## TaHfSe4 (space group P2/m)
rev-vdW-DF2 results
E_f: -1.05 eV/atom

## Co3Sn2Se2 (space group R-3m)
SevenNet-0 (machine-learned potential) results
E_f: -0.26 eV/atom

## LaPd2P2 (space group I4/mmm)
GGA-PBE results
remark: doubtful: it includes the strain energy of another functional's geometry
E_f: -0.97 eV/atom

## Co3Ni2Cu (space group P-3m1)
rSCAN results
remark: doubtful: it includes the strain energy of another functional's geometry
E_f: 0.01 eV/atom

## Ge3C5 (space group Cm)
rev-vdW-DF2 results
E_f: 0.96 eV/atom

## CuCo (space group P3m1)
GGA-PBE results
E_f: 0.06 eV/atom

## Nb3AsP2 (space group Cm), Cm order with 50% unlike pairs
TPSS results
remark: doubtful: it includes the strain energy of another functional's geometry
E_f: -0.93 eV/atom

## CaMn3Ge4O12 (space group Im-3)
PBE+U results
E_f: -2.16 eV/atom

## HfTe2 (space group P-3m1)
revTPSS results
remark: doubtful: it includes the strain energy of another functional's geometry
E_f: -0.85 eV/atom

## CuZr (space group Cmcm)
GGA-PBE results
E_f: -0.14 eV/atom

## Ge2Si (space group I4/mmm)
GGA-PBE results
E_f: 0.40 eV/atom

## NaTe2O6 (space group Fd-3m)
r²SCAN results
E_f: -1.12 eV/atom

## rutile RuO2
revPBE results
remark: doubtful: it includes the strain energy of another functional's geometry
E_f: -0.86 eV/atom
measured: formation enthalpy = -72.8 kcal/mol (298 K)

## BaSrCdAs2 (space group P3m1)
PET-MAD-S 1.6 (machine-learned potential) results
E_f: -1.02 eV/atom

## Al3PAsSb (space group Cm)
GGA-PBEsol results
E_f: -0.35 eV/atom

## Na2Cd3Te4 (space group P-43m)
AM05 results
E_f: -0.47 eV/atom

## La2Ni8ZnGa (space group P-6m2)
GGA-PBEsol results
E_f: -0.37 eV/atom

## In2GaP3 (space group Imm2)
GGA-PBEsol results
E_f: -0.26 eV/atom

## ordered Hf0.5Ti0.5N (space group P-3m1)
SevenNet-0 (machine-learned potential) results
E_f: -1.71 eV/atom

## RuNiSi4 (space group R-3m)
GGA-PBE results
E_f: -0.30 eV/atom

## GeSi2C3 (space group P63mc)
GGA-PBEsol results
E_f: -0.05 eV/atom

## NiRu2Zn (space group P4/mmm)
GGA-PBEsol results
E_f: 0.20 eV/atom

## alpha-BiB3O6 (space group C2)
LAK results
E_f: -2.35 eV/atom

## La3Pd5Ni2As4 (space group C2/m)
GGA-PBE results
E_f: -0.86 eV/atom